Ta6Ru5Rh [C2/m], (100) surface, 18.7 Å film by PET-OMat-S (machine-learned potential) -> γ$_{surf}$ 2.75 J m-2
monoclinic InGa$_4$As$_4$Sb(010) surface [Cm], 6.2 Å film by HISS -> calculated band gap 1.03 eV
MgTi2Nb [P4/mmm], (110) surface, 11.7 Å film by DFT (PBEsol) -> work function φ 4.31 eV
Ca5Ag4Zn [P4/mmm], (101) surface, 14.3 Å film by HSEsol (remark: doubtful: it includes the strain energy of another functional's geometry) -> γ$_{surf}$ 0.84 J m-2
tetragonal SrZnIn$_2$Sn(100) surface [I4mm], 4.7 Å film by HSE06 hybrid DFT (remark: doubtful) -> mean density of states in a window of roughly ±0.2 eV centred on E$_F$ 0.494 states/eV per atom
trigonal PbMn$_2$O$_6$(11-20) surface [P-31m], 4.9 Å film by HSE12s (remark: not the ground state) -> maximum atom-resolved spin moment 2.107 μ_B
post-perovskite magnesium metagermanate [Cmcm], lead substituting for germanium (Pb$_{Ge}$), 1 in 6 by r2SCAN meta-GGA -> ΔE$_{sub}$ 3.61 eV
monoclinic BeGePAs [Cc] by DFT (PBEsol) -> calculated widest band gap in the vicinity of the Fermi level 0.573 eV, calculated electronic gap between occupied and empty levels 0.573 eV
monoclinic BaGe$_6$ [P2$_1$/m], neutral germanium vacancy (V$_{Ge}$) (site 2 of 3), 28-atom cell by DFT (PBEsol) -> mean density of states in a window of roughly ±0.4 eV centred on E$_F$ 0.285 states/eV per atom
Ag2GaAlO4 [I-4], neutral Ag vacancy (site 2 of 2), 32-atom cell by BEEF-vdW -> total magnetization of the cell 0.997 μ_B, maximum atom-resolved spin moment 0.081 μ_B
trigonal AlSiS$_3$ [P-31m] by HLE17 -> reciprocal of the direction-averaged inverse hole effective mass 1.927 m₀
orthorhombic Ge$_2$Si$_3$C$_5$ [Imm2], two-dimensional crystal, 1 layer by HSE06 hybrid DFT -> calculated band gap 0.00 eV
monoclinic Mg$_2$CdTe$_3$ [Cc] by TASK -> calculated min. direct gap 3.486 eV
hexagonal Sc$_{10}$Sn$_3$Sb$_3$ [P-62m], neutral antisite scandium on the tin sublattice (Sc$_{Sn}$), 32-atom cell, from the pure elements by r2SCAN meta-GGA -> E$_{form}$ 3.17 eV
rhombohedral LiLa$_2$FeO$_6$ [R-3], titanium substituting for iron (Ti$_{Fe}$), 1 in 4 by HSE06 hybrid DFT (remark: not the ground state; doubtful: it includes the strain energy of another functional's geometry) -> ΔE$_{sub}$ -4.12 eV
hexagonal Mn$_2$Ge [P6$_3$/mmc], arsenic substituting for germanium (As$_{Ge}$), 8.33% As by PBEsol+DMFT -> max. long-lived d moment (PM state) 2.647 μ_B, largest instantaneous d-shell magnetic moment 3.020 μ_B
hexagonal Nb$_2$IrCo$_3$(10-10) surface [P6$_3$/mmc], 4.1 Å film by r2SCAN meta-GGA -> γ$_{surf}$ 2.71 J m-2
RhCo5Ni [R3m] by DFT (PBEsol) -> formation energy per atom 0.07 eV/atom
trigonal La$_3$Te$_2$S(11-20) surface [P-3m1], 8.6 Å film by r2SCAN+SOC -> work function φ 2.62 eV
hexagonal TiCrAlC(11-20) surface [P-6m2], 5.8 Å film by DFT-LDA (remark: doubtful: it includes the strain energy of another functional's geometry) -> γ$_{surf}$ 2.83 J m-2
Pt5Ni6 [P1], neutral Ni vacancy (site 5 of 6), 33-atom cell, Ni-rich by PET-OMat-S (machine-learned potential) -> E$_{form}$ 1.23 eV
ilmenite-type SnTiO$_3$, two-dimensional crystal, 1 layer by optPBE-vdW -> ionization energy 5.55 eV
hexagonal BaPt$_3$Cu$_2$ [P6/mmm], neutral antisite copper on the platinum sublattice (Cu$_{Pt}$), 36-atom cell by r2SCAN meta-GGA -> mean density of states in a window of roughly ±0.4 eV centred on E$_F$ 0.431 states/eV per atom
rock-salt cerium monoantimonide(001) surface, 6.3 Å film by r2SCAN meta-GGA -> mean density of states in a window of roughly ±0.2 eV centred on E$_F$ 1.072 states/eV per atom, spin polarisation of the electronic states near the Fermi level 95.51 %, maximum atom-resolved spin moment 0.977 μ_B